{"compound": "zinc-blende gallium monophosphide", "space_group": "F-43m, #216", "system": "Zn_Ga-Mg_Ga associate, charge -1, spin 1/2, about Cs symmetry, nucleus: P with 4 Ga at 2.36 to 2.37 Å, 7.54 Å from the atom with the most spin", "method": "HSE06", "remark": "probably depends on the cell's size; the isotropic part lacks core polarization", "³¹P principal hyperfine coupling constant (smallest in magnitude) [MHz]": 0.63, "³¹P A-tensor principal component of second-largest magnitude [MHz]": 1.18, "³¹P principal hyperfine coupling constant (largest in magnitude) [MHz]": 39.9}
{"compound": "zircon (ZrSiO4)", "system": "P_Si-N_O associate, charge -1, spin 1/2, about C1 symmetry, nucleus: P with 3 O at 1.55 to 1.57 Å and 1 N at 1.56 Å, part of the defect, 3.68 Å from the atom with the most spin", "method": "HSE06", "remark": "this charge is never the stable one; the isotropic part lacks core polarization", "³¹P principal hyperfine coupling constant (smallest in magnitude) [MHz]": -0.02, "³¹P A-tensor principal component of second-largest magnitude [MHz]": -1.48, "³¹P principal hyperfine coupling constant (largest in magnitude) [MHz]": 4.66}